We ran r2SCAN meta-GGA on an In atom (with a share of the trapped electrons; neighbours O at 2.15, 2.20, 2.20, 2.21 and 2.56 Å; nearest metal In at 2.80 Å; 4.25 Å from the defect) at interstitial H (charge -1; as a hydroxyl; nearest metals Ga at 2.3 Å, Ga at 2.8 Å, In at 3.3 Å, In at 3.3 Å and In at 3.6 Å) in a-InGaZnO4 (cooling rate 270 K/ps) (remark: not checked against measurements; a learned potential made the glass; metals trap two of the electrons, and in HSE06 such forms are almost never as stable as charge +1; without the cell's charged background, about 0.2 eV higher per unit of positive charge; with the core hole its sign may differ) and found that its initial-state In 1s binding-energy shift (relative to its element's mean in the defect-free film) is 0.17 eV and its initial-state In 1s binding-energy shift (relative to the same atom without the defect) is 0.12 eV.